{"compound": "trigonal Cd3Zn3S4Se2", "space_group": "P3m1", "method": "DFT-PBEsol", "remark": "doubtful", "average ε∞": 6.594, "n_avg (long-wavelength limit, mean over directions)": 2.568}
{"compound": "monoclinic ZnCdSSe", "space_group": "Cm", "system": "under 1.5 GPa", "method": "DFT-PBEsol", "remark": "doubtful", "average ε∞": 6.779, "n_avg (long-wavelength limit, mean over directions)": 2.604}
{"compound": "trigonal Ca3SrNb2O9", "space_group": "P-3m1", "method": "DFT-PBEsol", "average ε∞": 4.016, "n_avg (long-wavelength limit, mean over directions)": 2.004, "extraordinary minus ordinary refractive index": -0.187}
{"compound": "YIn2Cu3O6", "space_group": "C2/m", "method": "SOGGA", "remark": "doubtful", "average ε∞": 5.417, "n_avg (long-wavelength limit, mean over directions)": 2.328}